r2SCAN meta-GGA run on C replacing O near the interface of an amorphous HfO2 layer on amorphous InGaZnO4, 3.1 Å into the a-InGaZnO4 from interface 1 (remark: one site in one model; one charge is only metastable; the glass itself may hold the carrier; includes a wider rearrangement of the stack; the same calculation in HSE06 missed its lab check) finished: transition level above valence band of amorphous InGaZnO4 (+1/0) = 1.72 eV, transition level above valence band of amorphous InGaZnO4 (-1/-2) = 1.90 eV
r2SCAN meta-GGA run on C_O close to the interface of the a-SiO2/a-InGaZnO4 heterostructure, model no. 2, 6.6 Å into the a-InGaZnO4 from interface 1 (remark: one site in one model; one charge is only metastable; the glass itself may hold the carrier; includes a wider rearrangement of the stack; an unsure charge correction; the same calculation in HSE06 missed its lab check) finished: transition level above valence band of amorphous InGaZnO4 (+6/+4) = 1.61 eV
TASK run on V_O with added S near the a-Al2O3/a-InGaZnO4 interface, 0.4 Å into the a-Al2O3 from interface 2 (remark: one site in one model; a metastable level in HSE06; the defect moves or rebonds away from this site; includes a wider rearrangement of the stack; an unsure charge correction; its depth differs with its charge; the same calculation in HSE06 missed its lab check) finished: transition level above valence band of amorphous InGaZnO4 (+6/+4) = 0.97 eV